AlCu (11-20) (space group P-6m2, #187), 8.3 Å thin film
functional: r2SCAN
remark: doubtful: the k-mesh, or the interpolation on it, may be too coarse
E_surf: 1.24 J/m^2

WMoSi4 (100) (space group C2/m, #12), 3.9 Å thin film
functional: PBEsol
E_surf: 2.65 J/m^2

wurtzite HgS (space group P63mc), (11-20) surface, 8.3 Å film
functional: rSCAN
remark: doubtful: it includes the strain energy of another functional's geometry
E_surf: 0.20 J/m^2

B2 CoFe (space group Pm-3m), (110) surface, 9.9 Å film
functional: PBE
remark: doubtful: it includes the strain energy of another functional's geometry
E_surf: 2.53 J/m^2

MnP-type NiSi (001) (space group Pnma, #62), 14.0 Å thin film
functional: PBE
E_surf: 1.84 J/m^2

TiPdSi2 (100) (space group Pmn21, #31), 3.9 Å thin film
functional: MACE-MPA-0 (machine-learned potential)
E_surf: 1.25 J/m^2

PdNi (space group R-3m), (11-20) surface, 6.6 Å film
functional: PBEsol
E_surf: 2.09 J/m^2

stishovite (SiO2) (space group P42/mnm), (001) surface, 6.7 Å film
functional: PBE+D3(BJ)
remark: doubtful: it includes the strain energy of another functional's geometry
E_surf: 3.35 J/m^2
measured: SiO2 (amorphous): mean surface energy = 0.26 J/m² (296 K, total surface energy (enthalpy), heat of solution)

AlVC2 (space group P3m1), (11-20) surface, 6.8 Å film
functional: rev-vdW-DF2
remark: doubtful: it includes the strain energy of another functional's geometry
E_surf: 2.15 J/m^2

ε-Ti2N (space group P42/mnm), (001) surface, 6.1 Å film
functional: PET-MAD-S 1.6 (machine-learned potential)
E_surf: 2.94 J/m^2

Mg2SnO4 (100) (space group Pbam, #55), 7.8 Å thin film
functional: rigid-ion Morse (force field)
E_surf: 1.72 J/m^2

SnGe2SeTe2 (space group Cm), (010) surface, 6.3 Å film
functional: r2SCAN
remark: doubtful: it includes the strain energy of another functional's geometry
E_surf: 0.32 J/m^2

NbSiAs (100) (space group P4/nmm, #129), 10.5 Å thin film
functional: r2SCAN
remark: doubtful: it includes the strain energy of another functional's geometry
E_surf: 1.96 J/m^2

Ge2SiC (space group P3m1), (11-20) surface, 7.1 Å film
functional: PET-OMat-S (machine-learned potential)
E_surf: 0.52 J/m^2

MnCoPdNi (space group Pmm2), (110) surface, 6.3 Å film
functional: PBEsol
E_surf: 1.95 J/m^2

In (space group Im-3m), (111) surface, 8.8 Å film
functional: r2SCAN
remark: doubtful: it includes the strain energy of another functional's geometry
E_surf: 0.36 J/m^2
measured: In (I4/mmm): mean surface energy = 0.63 J/m² (generally measured just below melting point)

K3P (space group P63/mmc), (0001) surface, 20.3 Å film
functional: PW91
remark: doubtful: it includes the strain energy of another functional's geometry
E_surf: 0.21 J/m^2

Y2Al3SnSi (010) (space group Cm, #8), 4.1 Å thin film
functional: r2SCAN
remark: doubtful: it includes the strain energy of another functional's geometry
E_surf: 1.14 J/m^2

Al5PAs4 (100) (space group I-4m2, #119), 6.0 Å thin film
functional: PET-MAD-S 1.6 (machine-learned potential)
E_surf: 0.91 J/m^2

Cu2Sb-type MnAlGe (100), 9.6 Å thin film
functional: r2SCAN
remark: doubtful: it includes the strain energy of another functional's geometry
E_surf: 1.35 J/m^2

α-cristobalite-like CO2 (001), 4.2 Å thin film
functional: WC
E_surf: -0.25 J/m^2

Pb3SSe2 (001) (space group Immm, #71), 19.2 Å thin film
functional: LDA
remark: doubtful: it includes the strain energy of another functional's geometry
E_surf: 0.54 J/m^2

W2Ta (space group P-3m1), (10-10) surface, 11.8 Å film
functional: WC
remark: doubtful: it includes the strain energy of another functional's geometry
E_surf: 3.72 J/m^2

PtPd2 (space group I4/mmm), (001) surface, 17.8 Å film
functional: PBE
E_surf: 1.58 J/m^2